According to DFT-HSE06, the (100) surface of InAl5As6 (space group C2) (18.3 Å film) has an E_vac − E_VBM of 5.73 eV.